PBE gives face-centered cubic scandium a density of states within about 0.4 eV of the Fermi level of 1.871 states/eV per atom, a shear modulus (Hill average) of 21.69 GPa, a Young's modulus (Hill average) of 57.18 GPa, an energy relative to the hcp structure of 46.79 meV/atom, a Poisson's ratio (Hill average) of 0.318 and a longitudinal speed of sound in a polycrystal of 5.189 km/s. In the lab, Sc (P63/mmc) shows a Young's modulus of 75.2 GPa (298 K) and a longitudinal speed of sound of 5.57 km/s. In the lab, Sc (hcp, α, P63/mmc) shows a Poisson's ratio of 0.279 (298 K). In the lab, Sc (α, P63/mmc) shows a shear modulus of 29.7 GPa.
SevenNet-l3i5 (machine-learned potential) predicts that CsTlI3 [Pm-3m] has an elastic Debye temperature of 95.54 K.